First-principles data

* hydrogen-terminated Si(001)-2×1 surface with SB steps in the rebonded configuration, reaction GeH4(g) + H* → GeH3* + H2(g) (exchange with a surface group; the molecule's Ge atom gives one of its own H atoms to the leaving group, and takes the surface's) at a surface Si atom that is rebonded to a step, 4.73 nm² surface cell: r2SCAN+rVV10 (remark: not checked against measurements) E_ads of the unreacted molecule (negative = bound) -0.21 eV, E_rxn (separated products vs. separated reactants) -0.29 eV, E_rxn with the gaseous product still adsorbed, relative to the separated reactants -0.29 eV, desorption energy of the gaseous product 0.00 eV
* a-SiO2 with a free-OH surface coverage of 1.4 groups/nm², etch step (*O)3Si(OH) + HF(g) → (*O)2SiF(OH) + *OH (HF breaking the Si-O back bond), at the Si atom initially coordinated to four O atoms at 1.62, 1.63, 1.65 and 1.66 Å, breaking the 1.66 Å bond, 1.45 nm² supercell: HSE06-D3(BJ)//r2SCAN+rVV10 with a ωB97M-V cluster correction (remark: not checked against measurements; one patch of a glass that a learned potential made; one site of one small amorphous model; the surface is metastable, as it has a lower form) adsorption energy ΔE_ads of the unreacted species (more negative = more strongly bound) -0.37 eV, ΔE (separated reactants → product) -1.93 eV